Computed values

compound  space group  method  lowest polar phonon frequency [cm-1]
Cu(BF4)F  P4/n  derived from displacements and Berry phases for the dielectric response (r2SCAN+U+rVV10)  133